DFT results

Crystal & Symmetry & Case & Method & Result \\
\hline
tetragonal HfZrO$_4$ & No. 88 & (001)-plane biaxial strain: +1.5% & DFT-PBEsol & unit-cell parameter a 5.124 Å; unit-cell parameter c 10.25 Å; D$_{calc}$ 8.238 g/cm3; mean nearest-neighbour distance 2.073 Å; shortest bond length from Hf to its first coordination sphere 2.069 Å; maximum distance from Hf to its first-shell neighbors 2.069 Å \\
TiWCo2 & P4/mmm & - & DFT-PBEsol & calculated bandgap 0.00 eV \\
ErPt5 & P6/mmm & -2.4% uniaxial strain along [11-20], other dimensions held & DFT-PBEsol & magnetic moment per atom 0.44 μB/atom \\
HfMoN2 & P-6m2 & -1% biaxial strain in the (0001) plane & PET-MAD-S 1.6 (machine-learned potential) & strain-induced change in total energy 4.176 meV per atom; average in-plane stress (tensile positive) -6.341 GPa \\
InB2N3 & Fmm2 & - & HSEsol & calculated minimum direct energy gap 4.149 eV \\
trigonal Ge$_2$As$_2$Te$_5$ & No. 164 & (0001)-plane biaxial strain: -3% & rev-vdW-DF2 & V/N 26.9 A^3/atom \\
W4S3Se5 & P3m1 & +2% biaxial strain in the (0001) plane, other dimensions held & DFT (LDA) & hole effective mass (harmonic mean over directions) 0.795 m0 \\
trigonal GaAl$_2$P$_2$As & No. 156 & - & DFT (LDA) & electron band mass 0.33 m0 \\